DFT results

| crystal | symmetry | theory | ΔE_f [eV per atom] |
|---|---|---|---|
| Co3 Fe1 Ge1 | #63 | PBEsol | -0.1 |